Computed values

Task: estimate the PBEsol + Boltzmann transport with a constant relaxation time result for Ni1 P1 Rh1 in P-62m (r2SCAN structure) (remark: the same calculation in r2SCAN missed its lab check on Hall coefficients for a constant mean free path; the mean Hall coefficient's sign depends on the scattering that is assumed).
Answer: ordinary Hall coefficient for B ∥ a and ω_cτ ≪ 1 at 295 K (R_H < 0 for electrons) 0.801 ×10⁻¹⁰ m³/C, normal Hall coefficient at 295 K in a weak magnetic field parallel to c (negative for n-type conduction) -2.05 ×10⁻¹⁰ m³/C and orientationally averaged weak-field ordinary Hall coefficient at 295 K -0.148 ×10⁻¹⁰ m³/C

Q: What does r2SCAN + Boltzmann transport with a constant relaxation time give for inverse perovskite Sc3AlC (r2SCAN structure) (remark: this method missed its lab check on Hall coefficients for a constant mean free path; its Fermi surface is small, so slight doping could change this greatly)?
A: The weak-field ordinary Hall coefficient at 295 K is -160 ×10⁻¹⁰ m³/C.

Task: estimate the r2SCAN + Boltzmann transport with a constant mean free path result for In4 Ir1 Sr1 in Pmma (r2SCAN structure, axes b < c < a) (remark: this method missed its lab check).
Answer: ordinary Hall coefficient for B ∥ a and ω_cτ ≪ 1 at 295 K (R_H < 0 for electrons) 8.38 ×10⁻¹⁰ m³/C, initial slope dρ_H/dB of the ordinary Hall resistivity for B ∥ b at 295 K (negative if electron-like) 5.92 ×10⁻¹⁰ m³/C, normal Hall coefficient at 295 K in a weak magnetic field parallel to c (negative for n-type conduction) 9.50 ×10⁻¹⁰ m³/C and orientationally averaged weak-field ordinary Hall coefficient at 295 K 7.93 ×10⁻¹⁰ m³/C

Task: estimate the PBEsol + Boltzmann transport with a constant relaxation time result for Ga3 Lu1 in Pm-3m (r2SCAN structure) (remark: the same calculation in r2SCAN missed its lab check on Hall coefficients for a constant mean free path).
Answer: weak-field ordinary Hall coefficient at 295 K -2.30 ×10⁻¹⁰ m³/C

Task: estimate the r2SCAN + Boltzmann transport with electron-phonon scattering result for Ag1 Hf1 in P4/nmm (remark: this method missed its lab check on Hall coefficients for a constant mean free path).
Answer: ordinary Hall coefficient for B ∥ a and ω_cτ ≪ 1 at 295 K (R_H < 0 for electrons) 1.11 ×10⁻¹⁰ m³/C, normal Hall coefficient at 295 K in a weak magnetic field parallel to c (negative for n-type conduction) 0.697 ×10⁻¹⁰ m³/C, orientationally averaged weak-field ordinary Hall coefficient at 295 K 0.971 ×10⁻¹⁰ m³/C and μ_Hall (295 K, e-ph scattering only, from direction-averaged quantities) 5.8 cm²/(V s)

Q: What does HSE06 + Boltzmann transport with a constant relaxation time give for YPdSn in Pnma (r2SCAN structure, axes b < a < c) (remark: the same calculation in r2SCAN missed its lab check on Hall coefficients for a constant mean free path; a component's sign depends on the scattering that is assumed)?
A: The ordinary Hall coefficient for B ∥ a and ω_cτ ≪ 1 at 295 K (R_H < 0 for electrons) is 8.71 ×10⁻¹⁰ m³/C, the initial slope dρ_H/dB of the ordinary Hall resistivity for B ∥ b at 295 K (negative if electron-like) is 0.547 ×10⁻¹⁰ m³/C, the normal Hall coefficient at 295 K in a weak magnetic field parallel to c (negative for n-type conduction) is 3.62 ×10⁻¹⁰ m³/C and the orientationally averaged weak-field ordinary Hall coefficient at 295 K is 4.29 ×10⁻¹⁰ m³/C.

Task: estimate the PBEsol + Boltzmann transport with a constant mean free path result for Au1 Cd1 La1 in P-62m (r2SCAN structure) (remark: the same calculation in r2SCAN missed its lab check; a component's sign depends on the scattering that is assumed).
Answer: ordinary Hall coefficient for B ∥ a and ω_cτ ≪ 1 at 295 K (R_H < 0 for electrons) -0.136 ×10⁻¹⁰ m³/C, normal Hall coefficient at 295 K in a weak magnetic field parallel to c (negative for n-type conduction) 2.19 ×10⁻¹⁰ m³/C and orientationally averaged weak-field ordinary Hall coefficient at 295 K 0.640 ×10⁻¹⁰ m³/C

Task: estimate the PBEsol + Boltzmann transport with a constant mean free path result for hexagonal ScRuSi (r2SCAN structure) (remark: the same calculation in r2SCAN missed its lab check; the mean Hall coefficient's sign depends on the scattering that is assumed; so anisotropic that a polycrystal's value can lie far from the mean).
Answer: ordinary Hall coefficient for B ∥ a and ω_cτ ≪ 1 at 295 K (R_H < 0 for electrons) -1.23 ×10⁻¹⁰ m³/C, normal Hall coefficient at 295 K in a weak magnetic field parallel to c (negative for n-type conduction) -34.9 ×10⁻¹⁰ m³/C and orientationally averaged weak-field ordinary Hall coefficient at 295 K -12.4 ×10⁻¹⁰ m³/C

Task: estimate the r2SCAN+SOC + Boltzmann transport with a constant relaxation time result for LaPd2Sb2 in P4/nmm (r2SCAN structure) (remark: the same calculation in r2SCAN missed its lab check on Hall coefficients for a constant mean free path).
Answer: ordinary Hall coefficient for B ∥ a and ω_cτ ≪ 1 at 295 K (R_H < 0 for electrons) 6.69 ×10⁻¹⁰ m³/C, normal Hall coefficient at 295 K in a weak magnetic field parallel to c (negative for n-type conduction) -1.95 ×10⁻¹⁰ m³/C and orientationally averaged weak-field ordinary Hall coefficient at 295 K 3.81 ×10⁻¹⁰ m³/C

Task: estimate the HSE06 + Boltzmann transport with a constant mean free path result for Sc3PbC in Pm-3m (r2SCAN structure) (remark: the same calculation in r2SCAN missed its lab check).
Answer: weak-field ordinary Hall coefficient at 295 K -4.17 ×10⁻¹⁰ m³/C

Q: What does HSE06 + Boltzmann transport with a constant mean free path give for thiospinel CuIr2S4 in Fd-3m (r2SCAN structure) (remark: the same calculation in r2SCAN missed its lab check; the mean Hall coefficient's sign depends on the scattering that is assumed)?
A: The weak-field ordinary Hall coefficient at 295 K is 1.26 ×10⁻¹⁰ m³/C.

Q: What does PBEsol + Boltzmann transport with a constant relaxation time give for sudburyite (palladium monoantimonide) in P63/mmc (r2SCAN structure) (remark: the same calculation in r2SCAN missed its lab check on Hall coefficients for a constant mean free path)?
A: The ordinary Hall coefficient for B ∥ a and ω_cτ ≪ 1 at 295 K (R_H < 0 for electrons) is -0.208 ×10⁻¹⁰ m³/C, the normal Hall coefficient at 295 K in a weak magnetic field parallel to c (negative for n-type conduction) is -1.16 ×10⁻¹⁰ m³/C and the orientationally averaged weak-field ordinary Hall coefficient at 295 K is -0.526 ×10⁻¹⁰ m³/C.

Task: estimate the r2SCAN + Boltzmann transport with a constant mean free path result for La7 Pd3 in P63mc (r2SCAN structure) (remark: this method missed its lab check; the bands' parts of the mean Hall coefficient nearly cancel, so unequal scattering could change even its sign).
Answer: ordinary Hall coefficient for B ∥ a and ω_cτ ≪ 1 at 295 K (R_H < 0 for electrons) 2.37 ×10⁻¹⁰ m³/C, normal Hall coefficient at 295 K in a weak magnetic field parallel to c (negative for n-type conduction) -14.8 ×10⁻¹⁰ m³/C and orientationally averaged weak-field ordinary Hall coefficient at 295 K -3.36 ×10⁻¹⁰ m³/C

Task: estimate the HSE06 + Boltzmann transport with a constant mean free path result for cubic Laves phase MgCu2 (r2SCAN structure) (remark: the same calculation in r2SCAN missed its lab check).
Answer: weak-field ordinary Hall coefficient at 295 K -1.17 ×10⁻¹⁰ m³/C

Q: What does r2SCAN + Boltzmann transport with a constant mean free path give for Al1 Ni4 Zr5 in P4/m (r2SCAN structure) (remark: this method missed its lab check)?
A: The ordinary Hall coefficient for B ∥ a and ω_cτ ≪ 1 at 295 K (R_H < 0 for electrons) is 5.52 ×10⁻¹⁰ m³/C, the normal Hall coefficient at 295 K in a weak magnetic field parallel to c (negative for n-type conduction) is 1.38 ×10⁻¹⁰ m³/C and the orientationally averaged weak-field ordinary Hall coefficient at 295 K is 4.14 ×10⁻¹⁰ m³/C.

Q: What does LAK + Boltzmann transport with a constant mean free path give for tricopper phosphide (Cu3P) in P63cm (r2SCAN structure) (remark: the same calculation in r2SCAN missed its lab check; a component's sign depends on the scattering that is assumed)?
A: The ordinary Hall coefficient for B ∥ a and ω_cτ ≪ 1 at 295 K (R_H < 0 for electrons) is 30.9 ×10⁻¹⁰ m³/C, the normal Hall coefficient at 295 K in a weak magnetic field parallel to c (negative for n-type conduction) is 117 ×10⁻¹⁰ m³/C and the orientationally averaged weak-field ordinary Hall coefficient at 295 K is 59.7 ×10⁻¹⁰ m³/C.

Task: estimate the HSE06 + Boltzmann transport with a constant relaxation time result for Pt2 Si1 Y1 in Pnma (r2SCAN structure, axes c < b < a) (remark: the same calculation in r2SCAN missed its lab check on Hall coefficients for a constant mean free path).
Answer: ordinary Hall coefficient for B ∥ a and ω_cτ ≪ 1 at 295 K (R_H < 0 for electrons) -6.38 ×10⁻¹⁰ m³/C, initial slope dρ_H/dB of the ordinary Hall resistivity for B ∥ b at 295 K (negative if electron-like) -4.38 ×10⁻¹⁰ m³/C, normal Hall coefficient at 295 K in a weak magnetic field parallel to c (negative for n-type conduction) -5.33 ×10⁻¹⁰ m³/C and orientationally averaged weak-field ordinary Hall coefficient at 295 K -5.37 ×10⁻¹⁰ m³/C

Task: estimate the r2SCAN + Boltzmann transport with a constant relaxation time result for Hg2 Na3 in P42/mnm (r2SCAN structure) (remark: this method missed its lab check on Hall coefficients for a constant mean free path; so anisotropic that a polycrystal's value can lie far from the mean).
Answer: ordinary Hall coefficient for B ∥ a and ω_cτ ≪ 1 at 295 K (R_H < 0 for electrons) 0.155 ×10⁻¹⁰ m³/C, normal Hall coefficient at 295 K in a weak magnetic field parallel to c (negative for n-type conduction) -12.4 ×10⁻¹⁰ m³/C and orientationally averaged weak-field ordinary Hall coefficient at 295 K -4.04 ×10⁻¹⁰ m³/C

Q: What does r2SCAN + Boltzmann transport with a constant mean free path give for Al2 C1 Ta3 in P4132 (r2SCAN structure) (remark: this method missed its lab check)?
A: The weak-field ordinary Hall coefficient at 295 K is -14.3 ×10⁻¹⁰ m³/C.

Task: estimate the HSE06 + Boltzmann transport with a constant relaxation time result for Nb5Se4 in I4/m (r2SCAN structure) (remark: the same calculation in r2SCAN missed its lab check on Hall coefficients for a constant mean free path).
Answer: ordinary Hall coefficient for B ∥ a and ω_cτ ≪ 1 at 295 K (R_H < 0 for electrons) -0.549 ×10⁻¹⁰ m³/C, normal Hall coefficient at 295 K in a weak magnetic field parallel to c (negative for n-type conduction) -5.61 ×10⁻¹⁰ m³/C and orientationally averaged weak-field ordinary Hall coefficient at 295 K -2.23 ×10⁻¹⁰ m³/C

Task: estimate the LAK + Boltzmann transport with a constant relaxation time result for Ba1 P2 Rh2 in I4/mmm (r2SCAN structure) (remark: the same calculation in r2SCAN missed its lab check on Hall coefficients for a constant mean free path; a component's sign depends on the scattering that is assumed).
Answer: ordinary Hall coefficient for B ∥ a and ω_cτ ≪ 1 at 295 K (R_H < 0 for electrons) -0.531 ×10⁻¹⁰ m³/C, normal Hall coefficient at 295 K in a weak magnetic field parallel to c (negative for n-type conduction) 0.497 ×10⁻¹⁰ m³/C and orientationally averaged weak-field ordinary Hall coefficient at 295 K -0.189 ×10⁻¹⁰ m³/C

Q: What does r2SCAN + Boltzmann transport with electron-phonon scattering give for L21 ScPd2In (remark: this method missed its lab check on Hall coefficients for a constant mean free path; the lattice has imaginary phonons at 295 K in one or more functionals)?
A: The weak-field ordinary Hall coefficient at 295 K is 0.632 ×10⁻¹⁰ m³/C and the phonon-limited Hall mobility μ_H at 295 K is 3.6 cm²/(V s).

Q: What does LAK + Boltzmann transport with a constant relaxation time give for Ba1 Cu2 Ga1 in R-3m (r2SCAN structure) (remark: the same calculation in r2SCAN missed its lab check on Hall coefficients for a constant mean free path; so anisotropic that a polycrystal's value can lie far from the mean)?
A: The ordinary Hall coefficient for B ∥ a and ω_cτ ≪ 1 at 295 K (R_H < 0 for electrons) is 0.363 ×10⁻¹⁰ m³/C, the normal Hall coefficient at 295 K in a weak magnetic field parallel to c (negative for n-type conduction) is 2.48 ×10⁻¹⁰ m³/C and the orientationally averaged weak-field ordinary Hall coefficient at 295 K is 1.07 ×10⁻¹⁰ m³/C.

Q: What does HSE06 + Boltzmann transport with a constant mean free path give for Li2AgIn in F-43m (r2SCAN structure) (remark: the same calculation in r2SCAN missed its lab check)?
A: The weak-field ordinary Hall coefficient at 295 K is 0.668 ×10⁻¹⁰ m³/C.

Task: estimate the r2SCAN + Boltzmann transport with a constant relaxation time result for B33 HfNi (r2SCAN structure, axes a < c < b) (remark: this method missed its lab check on Hall coefficients for a constant mean free path; a component's sign depends on the scattering that is assumed).
Answer: ordinary Hall coefficient for B ∥ a and ω_cτ ≪ 1 at 295 K (R_H < 0 for electrons) -4.98 ×10⁻¹⁰ m³/C, initial slope dρ_H/dB of the ordinary Hall resistivity for B ∥ b at 295 K (negative if electron-like) -0.504 ×10⁻¹⁰ m³/C, normal Hall coefficient at 295 K in a weak magnetic field parallel to c (negative for n-type conduction) -2.67 ×10⁻¹⁰ m³/C and orientationally averaged weak-field ordinary Hall coefficient at 295 K -2.72 ×10⁻¹⁰ m³/C

Q: What does PBEsol + Boltzmann transport with a constant mean free path give for La2 Pb1 Zn5 in Cmcm (r2SCAN structure, axes a < c < b) (remark: the same calculation in r2SCAN missed its lab check; a component's sign depends on the scattering that is assumed; so anisotropic that a polycrystal's value can lie far from the mean)?
A: The ordinary Hall coefficient for B ∥ a and ω_cτ ≪ 1 at 295 K (R_H < 0 for electrons) is -4.08 ×10⁻¹⁰ m³/C, the initial slope dρ_H/dB of the ordinary Hall resistivity for B ∥ b at 295 K (negative if electron-like) is 1.68 ×10⁻¹⁰ m³/C, the normal Hall coefficient at 295 K in a weak magnetic field parallel to c (negative for n-type conduction) is -1.81 ×10⁻¹⁰ m³/C and the orientationally averaged weak-field ordinary Hall coefficient at 295 K is -1.40 ×10⁻¹⁰ m³/C.

Q: What does r2SCAN + Boltzmann transport with a constant mean free path give for WPt2 in Immm (r2SCAN structure, axes a < b < c) (remark: this method missed its lab check; so anisotropic that a polycrystal's value can lie far from the mean)?
A: The ordinary Hall coefficient for B ∥ a and ω_cτ ≪ 1 at 295 K (R_H < 0 for electrons) is 2.38 ×10⁻¹⁰ m³/C, the initial slope dρ_H/dB of the ordinary Hall resistivity for B ∥ b at 295 K (negative if electron-like) is 0.108 ×10⁻¹⁰ m³/C, the normal Hall coefficient at 295 K in a weak magnetic field parallel to c (negative for n-type conduction) is 1.59 ×10⁻¹⁰ m³/C and the orientationally averaged weak-field ordinary Hall coefficient at 295 K is 1.36 ×10⁻¹⁰ m³/C.

Task: estimate the r2SCAN + Boltzmann transport with electron-phonon scattering result for Al1 Au1 in P21/m (axes b < a < c) (remark: this method missed its lab check on Hall coefficients for a constant mean free path; so anisotropic that a polycrystal's value can lie far from the mean).
Answer: orientationally averaged weak-field ordinary Hall coefficient at 295 K 0.124 ×10⁻¹⁰ m³/C

Q: What does HSE06 + Boltzmann transport with a constant mean free path give for Ag1 Li1 in I41/amd (r2SCAN structure) (remark: the same calculation in r2SCAN missed its lab check; the lattice has imaginary phonons at 295 K in one or more functionals; the mean Hall coefficient's sign depends on the scattering that is assumed)?
A: The ordinary Hall coefficient for B ∥ a and ω_cτ ≪ 1 at 295 K (R_H < 0 for electrons) is -1.19 ×10⁻¹⁰ m³/C, the normal Hall coefficient at 295 K in a weak magnetic field parallel to c (negative for n-type conduction) is -1.16 ×10⁻¹⁰ m³/C and the orientationally averaged weak-field ordinary Hall coefficient at 295 K is -1.18 ×10⁻¹⁰ m³/C.

Task: estimate the PBEsol + Boltzmann transport with a constant mean free path result for B2 AgCd (r2SCAN structure) (remark: the same calculation in r2SCAN missed its lab check; the lattice has imaginary phonons at 295 K in one or more functionals; the mean Hall coefficient's sign depends on the scattering that is assumed).
Answer: weak-field ordinary Hall coefficient at 295 K 0.514 ×10⁻¹⁰ m³/C

Task: estimate the LAK + Boltzmann transport with a constant relaxation time result for In1 Li2 Pt1 in F-43m (r2SCAN structure) (remark: the same calculation in r2SCAN missed its lab check on Hall coefficients for a constant mean free path; the mean Hall coefficient's sign depends on the scattering that is assumed).
Answer: weak-field ordinary Hall coefficient at 295 K 0.822 ×10⁻¹⁰ m³/C

Q: What does r2SCAN + Boltzmann transport with a constant mean free path give for Ge1 Hf1 Pd1 in P21/m (r2SCAN structure, axes b < a < c) (remark: this method missed its lab check; so anisotropic that a polycrystal's value can lie far from the mean)?
A: The orientationally averaged weak-field ordinary Hall coefficient at 295 K is 9.93 ×10⁻¹⁰ m³/C.